[r²SCAN on HSE06 geometries] h-boron nitride, C_N-V_N pair, at the measured lattice, charge +1, spin 1/2, about Cs symmetry, nucleus: B with 1 N at 1.41 Å and 1 C at 1.51 Å, 1.51 Å from the atom with the most spin: ¹¹B quadrupolar coupling constant C_Q = -4.02 MHz, atomic spin population (Voronoi partitioning) = 0.052 electrons